First-principles data

We ran r2SCAN+rVV10 on the reaction O-H* + ZnEt2 → O-ZnEt* + C2H6 (first ligand exchange) on hydroxyl-covered α-Al2O3(0001) surface bearing 15.3 bridging OH groups nm⁻² (1.37 nm² cell) and found that its TS distance between the H and C atoms that become bonded is 1.33 Å, its TS distance between the Zn and O atoms that become bonded is 2.76 Å, its transition-state interatomic distance of the O–H bond broken in the reaction is 1.34 Å, its transition-state interatomic distance of the Zn–C bond broken in the reaction is 2.21 Å and its lower bound on ν_imag at the transition state is 968 cm^-1.
When the reaction O-H* + Ru(EtCp)(NC4H4) → O-Ru(NC4H4)* + EtCpH (Ru(EtCp)(NC4H4) = (ethylcyclopentadienyl)(pyrrolyl)ruthenium) on amorphous SiO2 with 4.1 OH per nm² (1.45 nm² cell) is calculated with r2SCAN+rVV10 (remark: one patch of a glass that a learned potential made; the reference surface relaxed to a lower form; the slab has a lower form), the H–C separation at the saddle point for the bond that forms is 1.10 Å, the Ru–O separation at the saddle point for the bond that forms is 3.01 Å, the O–H separation at the saddle point for the bond that breaks is 2.37 Å and the TS imaginary frequency (lower bound) is 55 cm^-1.